r2SCAN predicts that the (110) surface plane of NaCuMn3Se4 (No. 215) has a surface energy of 0.47 J/m².
r2SCAN predicts that LiAl(SeO4)2 (No. 81) has a density of 2.76 g/cm³, an energy above competing phases of 54 meV/atom and a cohesive energy of 4.16 eV/atom.